First-principles data

[SevenNet-l3i5 (machine-learned potential)] BaCa2O9Ta3 in P-3m1 (remark: doubtful: the cell and its end members may not have kept one structure): energy of mixing from BaTaO3 and CaTaO3 in the Pm-3m structure = -1.657 meV/atom